Calculated properties

## Ba2Au3Zn4Sn (P-4m2)
r2SCAN results
colour CIELAB (L*): 84
colour CIELAB (a*): -1
colour CIELAB (b*): 1
colour CIELAB (C*): 1